| Crystal | Space group | Functional | Result |
|---|---|---|---|
| tetragonal Al2CTe | I-42d, No. 122 | DFT-HSE06 | atomic volume 18.5 Å3/atom |
| Zr3C2Bi | P63/mmc | DFT-r2SCAN | ΔHf -0.86 eV per atom |